Sc2Ni6Si, (0001)-oriented slab, ~11 Å thick, indexed on the ordered crystal's axes, outermost Ni replaced by Fe by r2SCAN -> net magnetic moment μ 0.79 Bohr magnetons per atom
PtCu2Ni4 (space group P-1) by r2SCAN+rVV10 -> net magnetic moment μ 0.41 Bohr magnetons per atom
Ti3VCo4(110) surface (space group P4/mmm), film 6.2 angstroms in thickness by r2SCAN (remark: doubtful) -> net magnetic moment μ 0.13 Bohr magnetons per atom
Ni2AuCu(110) surface (space group P4mm), film 3.8 angstroms in thickness by WC (remark: doubtful) -> net magnetic moment μ 0.27 Bohr magnetons per atom
CaCo2Sn2(101) surface (space group I4/mmm), film 3.9 angstroms in thickness by PBEsol+SOC -> net magnetic moment μ 0.40 Bohr magnetons per atom
U2Ni2In (space group P4/mbm), (100) surface, 7.4 Å film by LDA -> net magnetic moment μ 0.54 Bohr magnetons per atom
VNi6Ge6 (space group P6/mmm), (10-11) surface, 7.5 Å film by r2SCAN -> net magnetic moment μ 0.36 Bohr magnetons per atom
Ir6NiGa5 (space group Immm), (001) surface, 19.1 Å film by r2SCAN -> net magnetic moment μ 0.16 Bohr magnetons per atom